Computed values

formula; symmetry; case; method; remark; result
Ir(111), with a quarter layer of O in fcc hollows (2×2); -; Br atom (bonded to Br) of intact adsorbed Br2, coverage 0.98 per nm²; r2SCAN ΔSCF on r2SCAN+rVV10 geometries; at best metastable, as a reacted form is lower; Br 3d5/2 BE (vs. EF, one-point calibration to experiment) 66.73 eV
hydroxylated m-ZrO2(-111) with 4.5 × 10¹⁴ bridging OH/cm²; -; "tetrakis(dimethylamido)hafnium adsorbed on a full inhibitor layer of butanethiol (bound by BuSH + OH* → C4H9S* + H2O; 3.0 per nm²), less one molecule per cell,, A = 1.33 nm² per cell"; r2SCAN+rVV10; -; "closest N···Zr contact, N of the molecule to Zr of the surface 2.47 Å; minimum Hf(molecule)–S(inhibitor) distance 2.60 Å; Hf height of the precursor above the pristine layer's top heavy atom -1.7 Å; Bader net charge of the adsorbate 0.02 e"
clean (0001) surface of ruthenium; -; "surface Ru atom (bonded to 9 Ru, and to Al of the adsorbate; level with the adsorbate-free surface's top heavy atom; one of 3 alike) beside reacted AlMe3 (split into CH3Al (on Ru) and 2 × CH3 (on Ru)), θ = 0.99 nm⁻²"; r2SCAN ΔSCF on r2SCAN+rVV10 geometries; "its lab check passed, but had no case like this; other products may be lower"; "Ru 3d5/2 BE (vs. EF, one-point calibration to experiment) 279.60 eV; Ru 3d5/2 binding energy shift relative to the substrate peak -0.39 eV; Ru 3d5/2 BE shift from the substrate line (initial-state part only) -0.36 eV; final-state (screening) contribution to the Ru 3d5/2 binding energy shift from the substrate line -0.03 eV"
polar orthorhombic (Pca21) ZrO2 with Al on 6.25% of the cation sites and compensating vacancies on 1.56% of the O sites, with the dopants filling adjacent cation planes in turn, normal to the polar phase's b axis; -; stress-free, Zr30Al2O63 cell, single domain, axis 1 the long one and 3 along the polarization as counted from fluorite; r2SCAN+rVV10; not checked against measurements; "stiffness matrix element C44 74 GPa; stiffness matrix element C55 61 GPa; stiffness matrix element C66 98 GPa"
an isolated pair of neutral Nb and Hf atoms; -; lowest electronic state found, classical scattering by the repulsive part of the potential, by centre-of-mass energy; scalar-relativistic LDA; not checked against measurements; "elastic momentum-transfer cross section Qm at 100 eV 4.67 Å²; elastic momentum-transfer cross section Qm at 300 eV 3.14 Å²; elastic momentum-transfer cross section Qm at 1000 eV 1.85 Å²; elastic momentum-transfer cross section Qm at 3000 eV 1.04 Å²"
MgO; -; Cu_Mg; HSE06; this method missed its lab check on levels; "zero-phonon line (ZPL) for hole capture at q = -1 3.83 eV; Franck–Condon relaxation energy on hole trapping by the -1 charge state 1.37 eV; mean energy of the phonons coupled to hole capture by a centre of charge -1 69 meV; HR factor S, lower limit (h⁺ capture, charge state -1) 19.9; crossing-point barrier for nonradiative multiphonon hole capture by the center in charge state -1 1.10 eV; vertical emission energy for radiative hole capture by the -1 state 2.46 eV"
C2H6 adsorbed on Pt(111); -; -; rev-vdW-DF2; this method missed its lab check on binding energies; "adsorption free energy in the harmonic approximation at 200 °C and 10 Pa 0.66 eV; adsorption free energy in the harmonic approximation at 300 °C and 10 Pa 0.86 eV; adsorption free energy in the harmonic approximation at 400 °C and 10 Pa 1.04 eV"
the gas-phase reaction BCl2(NC4H8) → BCl2 + NC4H8; -; NC4H8: pyrrolidino; a collision-limit estimate on ωB97M(2)//PBE0-D3(BJ); not checked against measurements; "log10 of an upper bound on the high-pressure rate constant in s⁻¹ at 200 °C -39.0; log10 of an upper bound on the high-pressure rate constant in s⁻¹ at 300 °C -28.7; log10 of an upper bound on the high-pressure rate constant in s⁻¹ at 400 °C -21.5"
monoclinic HfO2; -; Cu_i, charge +2, spin 1/2, about Ci symmetry, nucleus: Cu with 4 O at 1.90 to 1.91 Å and 2 Hf at 2.55 Å, part of the defect and with the most spin; HSE06; "transition-metal guests' couplings missed their lab check; the orbital term is left out, and may be large"; axial hyperfine parameter b of copper-63 (A∥ = a_iso + 2b) -258 MHz
[1-100](11-25) STGB of hcp Ti; -; -; r²SCAN; "not checked against measurements; r2SCAN puts another bulk phase lower; a lower structure may exist; may depend on the cell's size; the boundary is a wide layer"; separation energy per unit area with respect to the crystal's relaxed free surfaces 3.67 J/m²
amorphous SiO2 with 4.1 OH/nm²; -; "reaction Ru(tmm)(CO)3 → Ru(tmm)(CO)2* + CO (Ru(tmm)(CO)3 = tricarbonyl(trimethylenemethane)ruthenium) at a full inhibitor layer of (dimethylamino)trimethylsilane (bound by SiMe3(NMe2) + H* → SiC3H9* + C2H7N; 2.8 per nm²), A = 1.45 nm² per cell"; optB88-vdW//r2SCAN+rVV10; "not checked against measurements; from a constrained structure, not a true saddle; one patch of a glass that a learned potential made; the slab has a lower form"; "energy of the transition state with respect to the separated reactants 2.64 eV; activation barrier relative to the adsorbed state 3.36 eV; inhibitor-induced shift in transition-state energy (inhibited minus uninhibited surface, each at its best site) 1.93 eV"
In-Ga-Zn oxide (amorphous, 4:2:3 metal atomic ratio); -; "O atom (bonded to 2 In and 1 Ga; to 1 In, 1 Ga and 1 Zn without the defect; 3.36 Å from the defect) at interstitial H (charge +1; as a hydroxyl; nearest metals Zn at 2.5 Å, In at 2.6 Å, Ga at 2.6 Å, In at 3.3 Å and Ga at 3.4 Å)"; r²SCAN; "such values missed their lab check; a learned potential made the glass; includes a lasting rearrangement of the glass"; "¹⁷O C_Q 5.60 MHz; EFG asymmetry parameter η 0.47"
Ag; Fm-3m; In-Pd pair (In on Ag's site and Pd on Ag's site), 108-site supercell; r²SCAN; "not checked against measurements; only an order of magnitude, with no vibrational entropy"; "log₁₀ Keq for the pairing reaction X + Y ⇌ XY at 100 °C (dilute limit, concentrations normalized per host atom) 2.6; log₁₀ Keq for the pairing reaction X + Y ⇌ XY at 400 °C (dilute limit, concentrations normalized per host atom) 1.9"
gallium zinc oxide (amorphous, 2 Ga per 1 Zn); -; "O atom (bonded to 3 Ga and 1 Zn; to 2 Ga and 1 Zn without the defect; 3.29 Å from the defect) at interstitial H (charge -1; as a hydroxyl; nearest metals Ga at 2.4 Å, Zn at 2.4 Å, Ga at 2.7 Å, Ga at 2.9 Å and Ga at 2.9 Å)"; r²SCAN; "such values missed their lab check; a learned potential made the glass; metals trap two of the electrons, and in HSE06 such forms are almost never as stable as charge +1; includes a lasting rearrangement of the glass"; "¹⁷O C_Q 2.34 MHz; EFG asymmetry parameter η 0.16"
CH3N(C)CH2CHNC adsorbed on Al/Co-terminated CoAl(110); -; -; r2SCAN+rVV10//rev-vdW-DF2; "the same calculation in rev-vdW-DF2 missed its lab check; the slab's lower magnetic state isn't used"; E_form (ref. CH4(g), NH3(g), H2(g)) 6.33 eV
aqueous half-reaction [MoOF3(H2O)2] + H⁺ + e⁻ ⇌ [MoF3(OH)(H2O)2]; -; -; LC-ωPBE-D3(BJ)/SMD//B3LYP-D4 with no outer waters; "the same calculation in ωB97M-V/SMD missed its lab check; the method's mean absolute error on like measurements is 0.44 V"; standard-state reduction potential referenced to SHE -0.10 V
third transition state in the aqueous cleavage of the Si-H bond of Si(SiH3)(NH2)(OH)-H (a cluster model of silicon with nitrogen) by F⁻; -; "3 further explicit waters, etchant at 1 mol/L, associative path; at this point: Si-O forms"; ωB97M-V/SMD//B3LYP-D4; -; "Wiberg bond index of the Si–H bond to the leaving group 0.82; IAO charge on the central Si atom 1.26 e; net atomic charge of the leaving H from IAO population analysis -0.24 e; WBI of the forming Si–O bond 0.16"
dissociation of BeI⁺ in vacuum into a neutral beryllium atom and a singly charged iodine cation; -; -; ωB97M-V//ωB97X-D3(BJ); not checked against measurements; ΔE_diss(0 K) 4.34 eV
Si36F8O68 model of FSG (SiOF) containing 7 atom % F; -; one He atom, static, min.-energy site, 1 cell, d(center–nearest atom) = 3.01 Å in pristine glass, min. contact d(He···F) = 3.01 Å; r2SCAN+rVV10; the glass is a bond-switching model; "QTAIM charge of He 0.00 e; displacement of the most displaced atom of the amorphous host 0.01 Å; distortion energy of the glass matrix 0.00 eV"
gas-phase DI channel e⁻ + CHFBr → 2e⁻ + CHBr⁺ + F; -; -; PBE0-D3(BJ)//ωB97X-D3(BJ); not checked against measurements; thermodynamic threshold energy at 0 K 13.87 eV
Mo(110), with half a layer of O in threefold hollows (2×1); -; "C atom (in C4H9S; bonded to 2 H, C and S) of reacted BuSH (split into C4H9S (on Mo) and H (on Mo)), coverage 0.89 per nm²"; r2SCAN ΔSCF on r2SCAN+rVV10 geometries; "not checked against measurements; other products may be lower"; "core-level C 1s binding-energy shift (relative to C bonded to 2 H, C and S in gaseous BuSH, after adding the adsorbate-free surface's work function) -1.56 eV; initial-state part of the C 1s shift (relative to C bonded to 2 H, C and S in gaseous BuSH, after adding the adsorbate-free surface's work function) 1.23 eV; final-state (screening) part of the C 1s shift (relative to C bonded to 2 H, C and S in gaseous BuSH, after adding the adsorbate-free surface's work function) -2.79 eV"
In(C2O4)3³⁻ ion in water solution; -; "octahedral, singlet, ligand bound by 6 carboxyl O; ligand, in any protonation state: oxalate"; B3LYP-D4/C-PCM with 12 explicit outer waters; -; "dav(In–O_carboxyl) 2.182 Å; count of donated hydrogen bonds to outer-sphere water 0.00; number of solute–outer water hydrogen bonds with the solute as acceptor 10"
the reaction CH3NCH* → CH3NC* + H* on Si-terminated MnP-type RhSi(011) (axes b < a < c); -; -; rev-vdW-DF2; this method missed its lab check; reaction barrier measured from the adsorbed reactant 1.19 eV
second intermediate (Int2) for HF2⁻ attack on ZrF3-OZr(OH)3 (a cluster representing ZrO2) leading to Zr–O bond rupture in water; -; "3 further explicit waters, etchant at 1 mol/L, a path on which the metal first binds the new group; at this point: with the bond whole and a new group other than water on the metal"; B3LYP-D4/C-PCM; -; length of the Zr–O bond to the leaving group 2.040 Å
amorphous Al2O3 with 7.2 F atoms/nm²; -; "surface Al atom (bonded to 2 F and 2 O, and to C of the adsorbate; 1.0 Å below the adsorbate-free surface's top heavy atom) beside intact adsorbed InMe3, θ = 0.90 nm⁻²"; HSE06 ΔSCF on r2SCAN+rVV10 geometries; "its lab check passed, but had no case like this; one small patch, and a learned potential made the glass; the surface is metastable, as it has a lower form; its calibration, in a metal, may not carry over; at best metastable, as a reacted form is lower; a bond of the surface opens"; Al 2p3/2 core-level binding energy (CLBE, from the surface's pre-adsorption vacuum level, aligned to one measured peak) 81.02 eV
the reaction NH3* + F* → NH2* + HF* on Al-terminated γ-TiAl(110); -; -; RPBE//rev-vdW-DF2; not checked against measurements; ΔEr (each adsorbed species calculated separately) 1.01 eV
In-Ga-Zn oxide (amorphous, 1:1:4 metal atomic ratio); -; Ga atom (bonded to 4 O at 1.81 to 1.84 Å), defect-free, melt-quenched sample 4; LAK on r2SCAN geometries; "such values missed their lab check; a learned potential made the glass"; quadrupole interaction constant C_Q of the ⁷¹Ga nucleus -11.1 MHz
clean NiAl(110) surface; -; "surface Ni atom (bonded to 6 Al and 3 Ni, and to Cl of the adsorbate; 0.2 Å below the adsorbate-free surface's top heavy atom) beside reacted SOCl2 (split into OS (on Al and Ni) and 2 × Cl (on Al and Ni)), θ = 1.08 nm⁻²"; r2SCAN+rVV10; other products may be lower; "shortest Ni-Al bond distance 2.34 Å; length of the longest nickel–aluminum bond 2.54 Å; shortest Ni–Ni bond length 2.74 Å; longest Ni–Ni bond 2.76 Å; distance from surface Ni to the bonded Cl atom of the adsorbate 2.40 Å"
β-Ga2O3; C2/m; Na on Ga's site, on the 4i site with 6 O neighbours at a mean 1.99 Å, with the pure elements as reservoirs; rev-vdW-DF2 with HSE06 band edges; not checked against measurements; "midgap formation energy 4.17 eV; defect charge state q (EF at midgap) -2 e"
sinoite (Si2N2O); -; Sb_Si, lowest-energy structure taken separately for each charge; DD-r2SCAN; not checked against measurements; "minimum principal component of the elastic dipole tensor, charge state +1, Fermi level at the valence band maximum (positive for expansion) 4.5 eV; intermediate principal value of the elastic dipole tensor (positive = expansive) for charge state +1, Fermi level at the VBM 5.9 eV; most positive principal value of the elastic dipole tensor for charge state +1, Fermi level pinned at the VBM (positive for an expansive defect) 7.9 eV"
interstitial hydrogen close to the interface of a HfO2/SiO2 bilayer on (001)-oriented Si0.5Ge0.5 biaxially strained to the Si lattice constant; -; 6.7 Å into the Si0.5Ge0.5 from interface 1, the upper (001) face of Si0.5Ge0.5 against SiO2, bonded to 1 Ge + 1 Si at charge +1, bonded to 1 Si at charge -1; r²SCAN; "one site in one model; a metastable level in HSE06; includes a wider rearrangement of the stack; its depth differs with its charge; the same calculation in HSE06 missed its lab check"; defect transition level (+1/0) above EV of Si0.5Ge0.5 0.29 eV
amorphous CaMgSi2O6; -; reaction Ca-O + H2O → Ca-OH + H-O of one molecule with one Ca-O bond, at one 2.24 Å bond picked for a low transition state, with the attacked Ca bonded to 5 O, and the leaving O to 1 Si, 1 Mg and 1 Ca at angles of 99° and 107° to the bond; transition-state theory on r2SCAN+rVV10; "not checked against measurements; a learned potential made the glass; other bonds change too; may be several orders of magnitude too high; the search is unsure in glasses with a metal; the attacked bond doesn't fully break; no tunnelling or back reaction"; "log10 rate coefficient (s⁻¹, molecule already at the bond, 25 °C) 9.2; log10 of the reaction rate per bond in s⁻¹ at 25 °C, in equilibrium with the gas at 1 bar 9.2"